DFT results

## Rb2CdI2Cl2 (space group I4/mmm)
r²SCAN+rVV10 results
me* in the ab plane: 0.44 mₑ
effective mass of electrons along the crystallographic c axis: 0.59 mₑ